DFT results

tetragonal La2NiN2 [I4/mmm, #139] was studied in DFT-LDA, where its electronic density of states near the Fermi level (within about 0.4 eV) equals 0.386 states/eV per atom.
Within WC, Al_Si in trigonal Co3Si2 [P-3m1, #164] (1/12 substitution) is found to have an electronic density of states near the Fermi level (within about 0.4 eV) of 0.628 states/eV per atom.
Within HSE06 hybrid DFT, neutral Vac_S (4-fold site) in triclinic In3S4 [P-1, #2] (35-atom supercell) is found to have an electronic density of states near the Fermi level (within about 0.4 eV) of 0.113 states/eV per atom.
tetragonal Ir2PtCuAl8 [P422, #89] was studied in SCAN, where its electronic density of states near the Fermi level (within about 0.4 eV) equals 0.393 states/eV per atom.
Within r2SCAN+rVV10, triclinic ordered Sn0.5Si3Ge2.5C [P1, #1] is found to have an electronic density of states near the Fermi level (within about 0.4 eV) of 0.084 states/eV per atom.
trigonal Ru4Co7Ni [P3m1, #156] was studied in optB86b-vdW, where its electronic density of states near the Fermi level (within about 0.4 eV) equals 1.213 states/eV per atom, its spin polarisation of the electronic states near the Fermi level equals -16.88 % and its largest atomic spin magnetic moment equals 1.652 μB.
Within r2SCAN+SOC, Li_Ga in tetragonal Sc2ZnGa [P4/mmm, #123] (1/8 substitution) is found to have an electronic density of states near the Fermi level (within about 0.4 eV) of 0.628 states/eV per atom.
rhombohedral ZrNb4VN6 [R3, #146] was studied in r2SCAN meta-GGA, where its electronic density of states near the Fermi level (within about 0.4 eV) equals 0.313 states/eV per atom.
orthorhombic TiTaCo5Pt [Pmm2, #25] was studied in DFT (PBEsol), where its electronic density of states near the Fermi level (within about 0.4 eV) equals 1.066 states/eV per atom.
Ca_Zr in WC-type ZrTe (doped with 5.56% calcium) was studied in HSE06 hybrid DFT, where its electronic density of states near the Fermi level (within about 0.4 eV) equals 0.267 states/eV per atom.
Y2Zr2BiSb [Cmcm] was studied in N12, where its electronic density of states near the Fermi level (within about 0.4 eV) equals 0.968 states/eV per atom.
Within AM05, Co_Mn in tetragonal MnIr4Ga3 [I4/mmm, #139] (1/4 substitution) is found to have an electronic density of states near the Fermi level (within about 0.4 eV) of 0.417 states/eV per atom, a spin polarisation of the electronic states near the Fermi level of 9.64 %, a total magnetic moment per cell of 15.92 μB and a largest atomic spin magnetic moment of 3.568 μB.
Sb substituting for Pt in L12 Fe3Pt [Pm-3m] (1 in 8) was studied in HISS (remark: doubtful: the cells may be in different spin or electronic states, so their differences needn't come from the stated change), where its electronic density of states near the Fermi level (within about 0.4 eV) equals 0.185 states/eV per atom, its spin polarisation of the electronic states near the Fermi level equals -1.94 %, its total magnetic moment per cell equals 75.96 μB and its largest atomic spin magnetic moment equals 3.231 μB.
Within HSE06 hybrid DFT, neutral H_i in tetragonal Pd14AuBi [P4/mmm, #123] (32-atom supercell) is found to have an electronic density of states near the Fermi level (within about 0.4 eV) of 0.880 states/eV per atom.
Cd_Pd in tetragonal CaPd2Au4 [I4/mmm, #139] (1/8 substitution) was studied in HSE12s, where its electronic density of states near the Fermi level (within about 0.4 eV) equals 0.233 states/eV per atom.
Within r2SCAN meta-GGA, W_Al (site 2 of 2) in D022 VAl3 [I4/mmm, #139] (doped with 6.67% tungsten) is found to have an electronic density of states near the Fermi level (within about 0.4 eV) of 0.442 states/eV per atom.
Within r2SCAN+D3(BJ)-ATM, a neutral O interstitial in NaIn3 [Pm-3m] (32-atom cell) is found to have an electronic density of states near the Fermi level (within about 0.4 eV) of 0.362 states/eV per atom.
Within r2SCAN meta-GGA, Mg_Sc (next to 12 Al, 1 Hf and 3 Sc) in rhombohedral Sc3HfAl8 [R3m, #160] (1/12 substitution) is found to have an electronic density of states near the Fermi level (within about 0.4 eV) of 0.462 states/eV per atom.
A neutral Ni vacancy (site 2 of 5) in Ni5Cu7 [Pmm2] (48-atom cell) was studied in r2SCAN meta-GGA, where its electronic density of states near the Fermi level (within about 0.4 eV) equals 0.733 states/eV per atom, its spin polarisation of the electronic states near the Fermi level equals -47.90 %, its total magnetic moment per cell equals 9.046 μB and its largest atomic spin magnetic moment equals 0.654 μB.
monoclinic W6Si3CN2 [P2, #3] was studied in DFT (PBEsol), where its electronic density of states near the Fermi level (within about 0.4 eV) equals 0.425 states/eV per atom, its modulus of rigidity (Hill average) equals 93.34 GPa, its Young's modulus (Voigt–Reuss–Hill average) equals 251.4 GPa, its highest Γ-point phonon frequency of the simulation cell equals 666.2 cm^-1, its alloy formation enthalpy from the Pmm2 parent compounds W2SiN and W2SiC equals -10.48 meV atom⁻¹ and its Poisson's ratio (Hill) equals 0.346.
Within DFT (PBEsol), As_Pd (site 2 of 2) in D024 TiPd3 [P63/mmc, #194] (1/36 substitution) (remark: doubtful: the average over energy may be far from the value at the Fermi level itself, and can even change the other way) is found to have an electronic density of states near the Fermi level (within about 0.4 eV) of 0.684 states/eV per atom.
Within BEEF-vdW, Ni substituting for Rh in Mg5RhAg [P4/mmm] (1 in 4) is found to have an electronic density of states near the Fermi level (within about 0.4 eV) of 0.435 states/eV per atom.
B_C (site 1 of 2) in monoclinic ordered Ge0.5Si5.5C [Cm, #8] (1/6 substitution) was studied in DFT (PBEsol), where its electronic density of states near the Fermi level (within about 0.4 eV) equals 0.098 states/eV per atom.
Within HSE06 hybrid DFT, neutral Vac_Ca in cubic Ca3YAu4 [Im-3m, #229] (32-atom supercell) is found to have an electronic density of states near the Fermi level (within about 0.4 eV) of 0.572 states/eV per atom.